crystal, symmetry, system, functional, remark, surface energy γ [J/m²]
Nb1 Ta8(110) surface, #139, 20.9 Å thin film, PBEsol, -, 2.6
Ag2 Al1 Se4 Sr1(001) surface, #23, 3.9 Å thin film, PET-OMAD-S (machine-learned potential), -, 0.4
Co4 Sn6 Y1(001) surface, #121, 9.3 Å thin film, r2SCAN+rVV10, doubtful: it includes the strain energy of another functional's geometry, 1.3
Au6Cu5, Immm, "(001) surface, 5.9 Å film", r²SCAN, -, 1.2
As4 Ga4 In1 P1(11-20) surface, #160, 4.0 Å thin film, r2SCAN+D3(BJ)-ATM, doubtful: it includes the strain energy of another functional's geometry, 0.6
Hf3Se, Cmcm, "(010) surface, 10.2 Å film", AM05, doubtful: it includes the strain energy of another functional's geometry, 2.3
KAg2, P63/mmc, "(10-10) surface, 9.9 Å film", LDA, doubtful: it includes the strain energy of another functional's geometry, 0.6
Pd6Sb2P, P-62m, "(10-10) surface, 6.0 Å film", r²SCAN, -, 0.8
Ga5 Hf2(100) surface, #127, 14.0 Å thin film, PBEsol, -, 1.6
Ge1 O4 Ra2(001) surface, #139, 13.3 Å thin film, r²SCAN, -, 0.3
Bi3 Sr2(001) surface, #52, 9.9 Å thin film, HSEsol, doubtful: it includes the strain energy of another functional's geometry, 0.7
Cd1 Te3 Zn2(010) surface, #44, 6.6 Å thin film, bond-order (force field), -, 0.7
PbVO3Cl, Pnma, "(001) surface, 7.1 Å film", PBEsol, -, 0.2
Ta5Mo3, C2/m, "(010) surface, 6.4 Å film", PBEsol, -, 3.5
K2 O4 U1(001) surface, #139, 13.2 Å thin film, HSE06, -, 0.2
CaIr2RhAl4, R-3m, "(10-10) surface, 4.9 Å film", HSE06, doubtful: it includes the strain energy of another functional's geometry, 1.7
Ru4 V5 W1(110) surface, #123, 4.2 Å thin film, r²SCAN, -, 2.6
Cr4 Ni1 V5(101) surface, #123, 11.3 Å thin film, r²SCAN, -, 3.2
AlB3N4, R3m, "(11-20) surface, 4.0 Å film", WC, doubtful: it includes the strain energy of another functional's geometry, 2.3
Cd1 S1 Se4 Zn4(100) surface, #119, 6.0 Å thin film, HSE06, -, 0.4
Br6 Cs2 Ta1(110) surface, #225, 15.1 Å thin film, SOGGA, doubtful: it includes the strain energy of another functional's geometry, 0.1
Sn4 Sr3 Zn2(110) surface, #12, 8.7 Å thin film, BEEF-vdW, doubtful: it includes the strain energy of another functional's geometry, 0.6
Cr1 Mo3(110) surface, #123, 6.5 Å thin film, LDA, doubtful: it includes the strain energy of another functional's geometry, 3.3
Ir1 Na1 S2(10-10) surface, #164, 12.6 Å thin film, HSEsol, doubtful: it includes the strain energy of another functional's geometry, 1.0
Al1 Nb1 Ni2(110) surface, #123, 13.7 Å thin film, PBEsol, -, 2.2
Ga1 Hf4 In1 N2(11-20) surface, #187, 8.0 Å thin film, optB88-vdW, doubtful: it includes the strain energy of another functional's geometry, 2.0
Ba2 Pd1 Sn6(10-10) surface, #164, 17.8 Å thin film, HSE06, doubtful: it includes the strain energy of another functional's geometry, 0.4
Al1 Fe1 Hf1 Rh1(110) surface, #216, 4.3 Å thin film, PBEsol, -, 2.2
Na2TiO3, C2/c, "(001) surface, 10.0 Å film", SevenNet-0+D3(BJ) (machine-learned potential), -, 1.2
Pd1 Rb2 Se2(100) surface, #71, 3.8 Å thin film, r²SCAN, -, 0.6
Ga1 La4 Zn3(11-20) surface, #166, 7.8 Å thin film, PET-OMat-S (machine-learned potential), doubtful: the cell's symmetry or starting geometry may have kept it from a lower structure, 0.7
Mg1 Zn2 Zr1(110) surface, #123, 8.7 Å thin film, PBEsol, -, 1.3